pair of bare Ru(0001) and, as its reference, amorphous HfO2 with 6.7 OH/nm², initial uptake of trichloro(cyclopentadienyl)hafnium after the inhibitor (dimethylamino)trimethylsilane (100 Pa; a full layer wherever it stays), precursor partial pressure 10 Pa
functional: transition-state theory on rev-vdW-DF2//r2SCAN+rVV10 (no better than guessing on published processes)
remark: this method missed its lab check on sticking probabilities; first steps on ideal surfaces, not a film's selectivity; one patch of a glass that a learned potential made; this approach missed its lab check on selectivity; uptake on HfO2 is rough; uptake on Ru(0001) is rough
lg of the substrate-to-substrate uptake rate ratio, Ru(0001) divided by HfO2, T = 150 °C: 0.3